DFT results

Within ωB97M-V/SMD//B3LYP-D4, the Si-Si bond of the silicon cluster model SiF3-SiF3 undergoing oxidation by H2O2 in aqueous solution (extra explicit H2O: 3, etchant: 1 mol/L, reaction type: multistep oxidation) (remark: this method missed its lab check; no saddle was found, so a constrained structure stands in for it) is found to have a ΔG‡ of the Si-O bond-breaking transition state TS6 with respect to the separated reactants at 25 °C of -0.2 kJ mol⁻¹.